## Ti5Si3 (P63/mcm), Sn migration by the vacancy mechanism, on Ti's site, paired with a vacancy of Ti, rich limits set by the pure elements or spontaneous vacancies, ignoring other compounds
PBEsol on r²SCAN geometries results
remark: the same calculation in r2SCAN missed its lab check; an upper bound; diffusion in real samples may be far faster
activation energy of diffusion with equilibrium vacancies, Ti-rich: 5.25 eV
activation energy of diffusion with equilibrium vacancies, Si-rich: 3.91 eV

## oxygen vacancy, amorphous InGaZnO4, 270 K/ps cooling, 168-atom sample no. 8
HISS results
remark: a learned potential made the glass; not checked against measurements; corrected for the glass's own relaxation
effective long-range hopping barrier with the deepest site as energy zero, charge +2: 1.27 eV